Compound, Space group, Case, Theory, Remark, Result
cubic Mo3Ni, "Pm-3n, No. 223", "Pd incorporated on the Ni sublattice (PdNi), on 1 of 8 sublattice sites", r²SCAN+rVV10, -, substitution energy E_sub 0.19 eV
cubic TaRhCoZn, "F-43m, No. 216", -, HSE06, -, total magnetic moment per atom 0.25 Bohr magnetons per atom
orthorhombic Y4AlS3, "Cmmm, No. 65", -, HISS, -, average DOS within approximately ±0.4 eV of the Fermi level 0.283 states/eV per atom
hexagonal Sr2Cu3Al6 (10-10), "P-62m, No. 189", 6.7-Å-thick slab, rev-vdW-DF2, -, calculated band gap 0.00 eV
orthorhombic ordered Cd0.8Hg0.2S0.2Se0.8 (100), "Imm2, No. 44", 8.6-Å-thick slab, HISS, -, calculated band gap 2.35 eV
tetragonal Ti4TaAl5 (110), "P4/mmm, No. 123", 4.0-Å-thick slab, r²SCAN, -, surface energy per unit area 1.87 J/m²
orthorhombic MgScTiS4, "Imma, No. 74", "F incorporated on the S sublattice (FS) (next to 1 Mg, 1 Sc and 2 Ti), 6.25% F doping", r²SCAN, -, average DOS within approximately ±0.4 eV of the Fermi level 0.216 states/eV per atom; spin polarisation near the Fermi level 87.09 %; total magnetization of the cell 5 Bohr magnetons; maximum local spin moment 1.025 Bohr magnetons
tetragonal CaNiAsN, "P4/nmm, No. 129", -, MACE-MPA-0 (machine-learned potential), without LO-TO splitting, highest Γ-point phonon frequency 787 cm-1
monoclinic Sr2AlGeP, "P2_1/m, No. 11", -, r²SCAN+SOC, -, orientationally averaged effective hole mass (harmonic average) 0.226 m0
tetragonal Mg8Bi (100), "I4/mmm, No. 139", 19.4-Å-thick slab, r²SCAN, -, work function Φ 3.50 eV
CoPt2Cu, -, "slab cut parallel to the (110) plane, thickness ≈ 8 Å, Ir substituted for the outermost Co", LDA, -, average DOS within approximately ±0.2 eV of the Fermi level 1.194 states/eV per atom; spin polarisation near the Fermi level -29.52 %; maximum local spin moment 1.924 Bohr magnetons
RbMgAgTe2, -, "slab cut parallel to the (100) plane, thickness ≈ 9 Å, S substituted for the outermost Te", r²SCAN, -, ionization potential (IP) 4.03 eV